| crystal | case | method | result |
|---|---|---|---|
| the first intermediate in the aqueous cleavage of the Si-N bond of Si(OH)2-NH in the ring Si(OH)2NH(SiH2NH)3 (a cluster model of silicon nitride) by HF | 3 further explicit waters, etchant at 1 mol/L, associative path; at this point: adduct | ωB97M-V/SMD//B3LYP-D4 | bond order (Wiberg) of the Si–N linkage to the departing fragment 0.70; central Si atomic charge (IAO) 1.84 e; IAO charge on the leaving N -1.17 e; Wiberg bond order of the new Si–F bond 0.50 |
| the second intermediate in the aqueous cleavage of the Si-N bond of Si(NH2)2F-NHSiH3 (a cluster model of silicon nitride) by H2F3⁻ | 3 further explicit waters, etchant at 1 mol/L, associative path; at this point: adduct | ωB97M-V/SMD//B3LYP-D4 | bond order (Wiberg) of the Si–N linkage to the departing fragment 0.83; central Si atomic charge (IAO) 1.89 e; IAO charge on the leaving N -1.19 e |
| third transition state in the aqueous cleavage of the Si-N bond of Si(NH2)3-NHSiH3 (a cluster model of silicon nitride) by HF with H3PO4 | 3 further explicit waters, etchant at 1 mol/L, its parts already together, associative path; at this point: Si-O forms | ωB97M-V/SMD//B3LYP-D4 | bond order (Wiberg) of the Si–N linkage to the departing fragment 0.81; central Si atomic charge (IAO) 1.79 e; IAO charge on the leaving N -1.16 e; Si-O Wiberg bond order (forming bond) 0.10 |
| first intermediate in the aqueous cleavage of the Si-N bond of Si(CH3)(NH2)2-NHSiH3 (a cluster model of SiCN) by HF with H3O⁺ | 3 further explicit waters, etchant at 1 mol/L, its parts already together, associative path; at this point: adduct | ωB97M-V/SMD//B3LYP-D4 | bond order (Wiberg) of the Si–N linkage to the departing fragment 0.84; central Si atomic charge (IAO) 1.72 e; IAO charge on the leaving N -1.16 e; Wiberg bond order of the new Si–F bond 0.45 |
| solute Si(NH₂)₃-NHSi(OH)₃ in liquid H2O | starting species, no attack yet on the dash-marked bond | ωB97M-V/SMD//B3LYP-D4 | bond order (Wiberg) of the Si–N linkage to the departing fragment 0.74; central Si atomic charge (IAO) 1.75 e; IAO charge on the leaving N -1.22 e; highest occupied MO energy -9.417 eV; LUMO eigenvalue (state may have diffuse character) 0.609 eV |
| third transition state for Si–N bond breaking in silicon nitride wet etching by aqueous OH⁻ (cluster model Si(NH₂)₃-NHSi(NH₂)₃) | 3 further explicit waters, etchant at 1 mol/L, associative path; at this point: H transfer | ωB97M-V/SMD//B3LYP-D4 | bond order (Wiberg) of the Si–N linkage to the departing fragment 0.53; central Si atomic charge (IAO) 1.71 e; IAO charge on the leaving N -1.05 e |
| intermediate 2 of Si(NH₂)₂(OH)-N(SiH₃)₂ + H2O (Si–N scission, H₃PO₄-assisted, aqueous, silicon nitride cluster model) | 3 further explicit waters, etchant at 1 mol/L, associative path; at this point: adduct | ωB97M-V/SMD//B3LYP-D4 | bond order (Wiberg) of the Si–N linkage to the departing fragment 0.70; central Si atomic charge (IAO) 1.79 e; IAO charge on the leaving N -1.34 e |
| fifth intermediate in the aqueous cleavage of the Si-N bond of Si(NHSiH3)2F-NHSiH3 (a cluster model of silicon nitride) by HF with HCl | 3 further explicit waters, etchant at 1 mol/L, its parts already together, associative path; at this point: adduct | ωB97M-V/SMD//B3LYP-D4 | bond order (Wiberg) of the Si–N linkage to the departing fragment 0.46; central Si atomic charge (IAO) 1.83 e; IAO charge on the leaving N -0.92 e; Wiberg bond order of the new Si–O bond 0.61 |
| intermediate in the aqueous cleavage of the Si-N bond of SiH(OH)2-NHSiH3 (a cluster model of silicon nitride) by H3PO4 | 3 further explicit waters, etchant at 1 mol/L, associative path; at this point: adduct | ωB97M-V/SMD//B3LYP-D4 | bond order (Wiberg) of the Si–N linkage to the departing fragment 0.39; central Si atomic charge (IAO) 1.60 e; IAO charge on the leaving N -0.94 e |
| second TS of hydrolytic Si–N bond scission by H2O in aqueous Si(NH₂)₃-NHCH₃ (a molecular model of SiCN) | 3 further explicit waters, in pure water, associative path; at this point: Si-N breaks | ωB97M-V/SMD//B3LYP-D4 | bond order (Wiberg) of the Si–N linkage to the departing fragment 0.07; central Si atomic charge (IAO) 1.79 e; IAO charge on the leaving N -0.69 e |
| first intermediate in the aqueous cleavage of the Si-N bond of Si(NH2)3-N(SiH3)2 (a cluster model of silicon nitride) by water (helped by H2PO4⁻) | 3 further explicit waters, etchant at 1 mol/L, associative path; at this point: adduct | ωB97M-V/SMD//B3LYP-D4 | bond order (Wiberg) of the Si–N linkage to the departing fragment 0.67; central Si atomic charge (IAO) 1.70 e; IAO charge on the leaving N -1.33 e; Wiberg bond order of the new Si–O bond 0.45 |
| third transition state in the aqueous cleavage of the Si-N bond of Si(OSiH3)2(OH)-NHSiH3 (a cluster model of silicon oxynitride) by water | 3 further explicit waters, in pure water, associative path; at this point: H transfer | ωB97M-V/SMD//B3LYP-D4 | bond order (Wiberg) of the Si–N linkage to the departing fragment 0.61; central Si atomic charge (IAO) 1.82 e; IAO charge on the leaving N -1.09 e |
| third intermediate in the aqueous cleavage of the Si-N bond of Si(NH2)2F-N(SiH3)2 (a cluster model of silicon nitride) by water | 3 further explicit waters, in pure water, associative path; at this point: adduct | ωB97M-V/SMD//B3LYP-D4 | bond order (Wiberg) of the Si–N linkage to the departing fragment 0.69; central Si atomic charge (IAO) 1.85 e; IAO charge on the leaving N -1.35 e; Wiberg bond order of the new Si–O bond 0.80 |
| second transition state of attack by aqueous HF with H₃O⁺ on the SiBN model cluster Si(OH)₃-NHBH₂ (Si–N cleavage pathway) | 3 further explicit waters, etchant at 1 mol/L, its parts already together, associative path; at this point: 2 H transfers | ωB97M-V/SMD//B3LYP-D4 | bond order (Wiberg) of the Si–N linkage to the departing fragment 0.55; central Si atomic charge (IAO) 1.92 e; IAO charge on the leaving N -0.93 e |
| sixth transition state in the aqueous cleavage of the Si-N bond of Si(NHSiH3)3-NH2 (a cluster model of silicon nitride) by water (helped by H3PO4) | 3 further explicit waters, etchant at 1 mol/L, associative path; at this point: Si-N breaks | ωB97M-V/SMD//B3LYP-D4 | bond order (Wiberg) of the Si–N linkage to the departing fragment 0.14; central Si atomic charge (IAO) 1.76 e; IAO charge on the leaving N -0.82 e |
| fifth transition state in the aqueous cleavage of the Si-N bond of Si(NH2)3-NHBH2 (a cluster model of SiBN) by HF with H3O⁺ | 3 further explicit waters, etchant at 1 mol/L, its parts already together, associative path; at this point: Si-N breaks and 2 H transfers | ωB97M-V/SMD//B3LYP-D4 | bond order (Wiberg) of the Si–N linkage to the departing fragment 0.17; central Si atomic charge (IAO) 1.84 e; IAO charge on the leaving N -0.81 e |
| the fourth transition state in the aqueous cleavage of the Si-N bond of Si(NH2)(OH)2-NHSiH3 (a cluster model of silicon nitride) by OH⁻ | 3 further explicit waters, etchant at 1 mol/L, associative path; at this point: H transfer | ωB97M-V/SMD//B3LYP-D4 | bond order (Wiberg) of the Si–N linkage to the departing fragment 0.47; central Si atomic charge (IAO) 1.79 e; IAO charge on the leaving N -1.04 e |
| third intermediate in the aqueous cleavage of the Si-N bond of Si(OH)3-NH2 (a cluster model of silicon nitride) by OH⁻ | 1 further explicit water, etchant at 1 mol/L, associative path; at this point: adduct | ωB97M-V/SMD//B3LYP-D4 | bond order (Wiberg) of the Si–N linkage to the departing fragment 0.33; central Si atomic charge (IAO) 1.81 e; IAO charge on the leaving N -0.77 e |
| second transition state in the aqueous cleavage of the Si-N bond of Si(NH2)3-N(SiH3)2 (a cluster model of silicon nitride) by water (helped by NH4⁺) | 3 further explicit waters, etchant at 1 mol/L, associative path; at this point: H transfer | ωB97M-V/SMD//B3LYP-D4 | bond order (Wiberg) of the Si–N linkage to the departing fragment 0.65; central Si atomic charge (IAO) 1.72 e; IAO charge on the leaving N -1.33 e |
| the third intermediate in the aqueous cleavage of the Si-N bond of Si(OH)2-NH in the ring Si(OH)2NH(SiH2NH)2 (a cluster model of silicon nitride) by H3PO4 | 3 further explicit waters, etchant at 1 mol/L, associative path; at this point: adduct | ωB97M-V/SMD//B3LYP-D4 | bond order (Wiberg) of the Si–N linkage to the departing fragment 0.39; central Si atomic charge (IAO) 1.83 e; IAO charge on the leaving N -0.95 e |
| the first intermediate in the aqueous cleavage of the Si-N bond of Si(NH2)2F-NHSiH3 (a cluster model of silicon nitride) by HF2⁻ | no further explicit waters, etchant at 1 mol/L, associative path; at this point: adduct | ωB97M-V/SMD//B3LYP-D4 | bond order (Wiberg) of the Si–N linkage to the departing fragment 0.59; central Si atomic charge (IAO) 1.83 e; IAO charge on the leaving N -1.11 e |
| transition state in the aqueous cleavage of the Si-N bond of Si(OH)-NH at a corner of the cage Si4(NH)6, whose other corners bear H (a cluster model of silicon nitride) by water | 3 further explicit waters, in pure water, direct path with no adduct; at this point: Si-O forms and Si-N breaks | ωB97M-V/SMD//B3LYP-D4 | bond order (Wiberg) of the Si–N linkage to the departing fragment 0.28; central Si atomic charge (IAO) 1.73 e; IAO charge on the leaving N -0.97 e; Si-O Wiberg bond order (forming bond) 0.36 |
| first intermediate in the aqueous cleavage of the Si-N bond of Si(NH2)3-NHCH3 (a cluster model of SiCN) by F⁻ | 3 further explicit waters, etchant at 1 mol/L, associative path; at this point: adduct | ωB97M-V/SMD//B3LYP-D4 | bond order (Wiberg) of the Si–N linkage to the departing fragment 0.57; central Si atomic charge (IAO) 1.73 e; IAO charge on the leaving N -0.82 e; Wiberg bond order of the new Si–F bond 0.41 |
| second transition state for cleavage of the Si-N bond in the silicon nitride cluster model Si(OH)₂F-NHSiH₃ by aqueous OH⁻ | 3 further explicit waters, etchant at 1 mol/L, associative path; at this point: H transfer | ωB97M-V/SMD//B3LYP-D4 | bond order (Wiberg) of the Si–N linkage to the departing fragment 0.49; central Si atomic charge (IAO) 1.88 e; IAO charge on the leaving N -1.05 e |